Simulation summary

We ran GW (G₀W₀@HSE06) on antifluorite Mg₂Ge (start: HSE06) and found that its theoretical band gap is 0.82 eV. Measurements on Mg2Ge (Fm-3m) find a band gap of 0.57 eV (CaF2 type, indirect, optical).
We ran r2SCAN+U on MnRu₂O₆ [P6₃/mcm] and found that its volume is 11.5 Å³/atom.
When orthorhombic perovskite KNbO₃ is calculated with r²SCAN, the density is 4.59 g/cm³ and the cohesive energy is 5.94 eV/atom. When it is measured, the density is 4.62 g/cm³ (distorted perovskite).
We ran r²SCAN on Ni₃Cu [R3̄m] and found that its density is 9.27 g/cm³, its energy above competing phases is 14 meV/atom, its cohesive energy is 4.45 eV/atom and its states at Fermi level is 0.97 per eV per atom.